Simulation summary

| Formula | Symmetry | Case | Theory | Remark | Result |
|---|---|---|---|---|---|
| a free-standing (101) film of 8 cation layers cut from polar orthorhombic (Pca21) ZrO2 | - | polar axis c, 1×2 cell, with 3 × (OH⁻ added on the positive face and H⁺ added on the negative face) per 74 Å² cell | one-shot HSE06 on r2SCAN+rVV10 orbitals and geometries | not checked against measurements; sensitive to the arrangement of H; the k-mesh can miss a band edge | electron affinity E_vac − EC (bulk EC, surface with positive bound polarization charge) 1.59 eV; E_vac − E_CBM(bulk) at the negative polar face 0.68 eV |
| gas-phase VI2 fragmenting into VI and atomic iodine | - | - | B2GP-PLYP-D3(BJ)//ωB97X-D3(BJ) | not checked against measurements | ΔE_diss(0 K) 3.39 eV |
| V_O near the a-Al2O3/a-InGa3Zn2O8 interface | - | 2.6 Å into the amorphous InGa3Zn2O8 from interface 1, total charge +1, reaction: H in the O vacancy → the vacancy + H on a nearby anion | r2SCAN + transition-state theory with a kT/h prefactor | one path at one site in one model; not checked against measurements | decadic logarithm of the forward rate constant in 1/s, corrected for zero-point energy, at 125 °C 2.3; decadic logarithm of the forward rate constant in 1/s, corrected for zero-point energy, at 400 °C 6.9 |
| single Fe atom on freestanding monolayer h-BN with a divacancy | - | at the transition state for crossing the sheet | r2SCAN+rVV10 | - | vertical distance from the sheet midplane 0.00 Å; Fe Bader charge 1.04 e; Hirshfeld magnetic moment of Fe 3.38 Bohr magnetons; N↑ − N↓ 4 Bohr magnetons; minimum Fe–N distance 1.85 Å; minimum Fe–B distance 2.11 Å |
| first intermediate in the aqueous cleavage of the B-O bond of B(OH)F-OSi(OH)3 (a cluster model of borosilicate glass) by HF | - | 3 further explicit waters, etchant at 1 mol/L, associative path; at this point: adduct | ωB97M-V/SMD//B3LYP-D4 | - | B(central)–O(leaving) Wiberg index 0.80; net atomic charge of the boron centre from intrinsic atomic orbitals 1.01 e; intrinsic atomic orbital (IAO) charge of the departing oxygen -0.91 e |
| IrAl | Pm-3m | unsupported (111) film with a thickness of 1.12 nm, made, 13 atomic planes, both outermost planes Al, [10-1] transport at 300 K | PBEsol + non-self-consistent spin-orbit coupling on rescaled r2SCAN geometries | not checked against measurements | ballistic conductance per unit width G/W 6.84 G₀/nm; Sharvin conductance per unit area 0.472 ×10¹⁵ S/m²; area-normalized ballistic conductance relative to bulk 1.54; relative conductivity σ/σ_bulk (constant-τ approximation, same τ for both) 1.15 |
| NH2/NH-terminated amorphous Si3N4 (4.3 NH2/nm², 4.3 NH/nm²) | - | RuO4 adsorbed on a full inhibitor layer of HCOOH (bound by HCOOH + NH2* → CHO2* + NH3; 4.3 per nm²), less one molecule per cell,, 1.16 nm² supercell | r2SCAN+rVV10 | not checked against measurements; one patch of a glass that a learned potential made; the slab has a lower form | ΔE_ads for the molecularly adsorbed state (negative = stable) -0.67 eV |
| amorphous multicomponent oxide with In, Ga and Zn cations in a mole ratio of 1:2:1 | - | Ga atom (bonded to 5 O at 1.88 to 2.12 Å), non-defective cell, melt-quench realization 1 | HSE06 on r2SCAN geometries | such values missed their lab check; a learned potential made the glass | ⁷¹Ga C_Q 13.0 MHz |
| the transition state of the gas-phase oxidative addition Ru(C2H5)Cp(CO) + SiH4 → RuH(C2H5)(SiH3)Cp(CO) | - | singlet path | ωB97X-D3(BJ) | - | imaginary frequency ν‡ (absolute value) 100 1/cm; Hirshfeld partial charge summed over the first reactant's atoms 0.04 e |
| reaction [SbF5(OH)]⁻ + HF ⇌ [SbF6]⁻ + H2O in aqueous solution | - | - | ωB97M-V/C-PCM//B3LYP-D4 with no outer waters | not checked against measurements, and ωB97M-V/SMD's mean absolute error on binding constants is 8.1 log units | logarithmic equilibrium constant log K at 25 °C 3.1 |
| otherwise Cl-covered Si(001)-2×1 | - | reaction B2H6(g) → BH3* + BH3(g) (dissociative adsorption) at the two atoms of one dimer (bare Si and bare Si), 2.36 nm² cell | HSE06-D3(BJ)//r2SCAN+rVV10 | r2SCAN+rVV10 missed its lab check on barriers; the saddle covers only part of the step | activation barrier relative to the adsorbed state 0.22 eV; transition state energy with respect to the isolated reactants -0.31 eV; overall kinetic barrier for reaction and desorption (largest cumulative climb between any state and a later one) 0.52 eV |
| adsorbed H2S on a hydroxylated α-Al2O3(1-102) slab with 4.1 terminal OH and 4.1 bridging OH per square nanometre | - | not dissociated, surface concentration 0.82E14 cm-2 | r2SCAN+rVV10 | not checked against measurements; at best metastable, as a reacted form is lower in r2SCAN+rVV10 | binding energy to the surface (negative if bound) -0.99 eV |